- Zr9B10N4 (space group P-6m2, #187): r²SCAN formation enthalpy -1.36 eV per atom
- MgNb (space group Cmme): r²SCAN formation enthalpy 0.05 eV per atom
- Co2GeTe5 (space group C2/m, #12): r2SCAN+rVV10 formation enthalpy -0.06 eV per atom
- K12Ga5Ge7H41 (space group Pm, #6): r²SCAN formation enthalpy -0.22 eV per atom
- Ni6Ir (space group I4/mmm, #139): r²SCAN formation enthalpy 0.05 eV per atom
- iron(III) selenide (Fe2Se3) (space group C2/m, #12): r2SCAN+rVV10 formation enthalpy -0.32 eV per atom
- Sr5GeP2 (space group P21/c): HSE formation enthalpy -0.93 eV per atom
- In4WO5 (space group I4, #79): r²SCAN formation enthalpy -1.44 eV per atom